Computed values

Within LDA, AlGaSb₂ [P4̄m2, tetragonal] (remark: doubtful: it includes the strain energy of another functional's geometry) is found to have an enthalpy of mixing ΔH_mix from the F4̄3m end members GaSb and AlSb of 5.218 meV/atom.